DFT results

Pt₅AlSn (P4/mmm), neutral Va_Pt (11-fold site), 28-atom cell, from the pure elements by r2SCAN => defect formation energy 1.34 eV
In₃Al₄P₆As (Cm), neutral Va_In (site 3 of 3), 42-atom cell, from the pure elements by SevenNet-0 (machine-learned potential) => defect formation energy 2.34 eV